Computed values

| compound | symmetry | system | theory | remark | E_seg per Pt atom (bulk → relaxed cleavage surface, negative values weaken cohesion) [eV] | relative change in relaxed work of separation with respect to the pure crystal [%] |
|---|---|---|---|---|---|---|
| cubic Mo | Im-3m, #229 | (100) cleavage with Pt replacing Mo atoms at the fracture plane, 2.52 Pt atoms/nm² (1 per 4 primitive surface cells), charge-neutral supercell, cleaved between atomic layers 1.58 Å apart | r2SCAN+rVV10 on r2SCAN geometries | the same calculation in r2SCAN missed its lab check; r2SCAN probably overstates the clean faces' magnetism | -2.21 | -11.9 |